First-principles data

LaZnSi (P63/mmc), neutral Zn vacancy, 24-atom cell by r²SCAN+SOC → density of states N(E) averaged over approximately E_F ± 0.4 eV 0.597 states/eV per atom
La8Ir5Ni (I-4, No. 82) by r²SCAN+rVV10 → density of states N(E) averaged over approximately E_F ± 0.4 eV 0.527 states/eV per atom
Co2AlGe (Fm-3m, No. 225), neutral Al_Co, calculated in a cell of 32 atoms by DFT-PBEsol → density of states N(E) averaged over approximately E_F ± 0.4 eV 0.502 states/eV per atom, electron spin polarization in an energy window around E_F -1.79 %, maximum local spin moment 0.674 Bohr magnetons
rock-salt tantalum carbide by MS-PBEl → density of states N(E) averaged over approximately E_F ± 0.4 eV 0.303 states/eV per atom
CaF2-type cobalt disilicide, Cd_Co, substitution level 1/16 by hybrid DFT (HSE06) → density of states N(E) averaged over approximately E_F ± 0.4 eV 0.232 states/eV per atom
Au6Ag2Zn3 (C2/m) by optB88-vdW → density of states N(E) averaged over approximately E_F ± 0.4 eV 0.258 states/eV per atom
Ca3Mg3In8 (C2/m, No. 12) by HISS → density of states N(E) averaged over approximately E_F ± 0.4 eV 0.283 states/eV per atom
ZrSnS3Se (Cm), Br substituting for S (site 4 of 6), 16.7% Br by HSE12s → density of states N(E) averaged over approximately E_F ± 0.4 eV 0.148 states/eV per atom
ScCu4Sn (F-43m, No. 216), Co_Cu, substitution level 1/16 by GAM → density of states N(E) averaged over approximately E_F ± 0.4 eV 0.454 states/eV per atom
CaMg2Pd9 (P4/mmm) by DFT-PBEsol → density of states N(E) averaged over approximately E_F ± 0.4 eV 0.827 states/eV per atom
CaRh2Ge2 (P4/nmm), neutral Rh vacancy (5-fold site), 30-atom cell by SG4 → density of states N(E) averaged over approximately E_F ± 0.4 eV 0.450 states/eV per atom
Ca6YSe8 (I4/mmm, No. 139) by r²SCAN+SOC → density of states N(E) averaged over approximately E_F ± 0.4 eV 0.367 states/eV per atom